First-principles data

Calculations on C12H10CuN2O8 (P-1) with HSE yield a computed bandgap energy of 3.0 eV.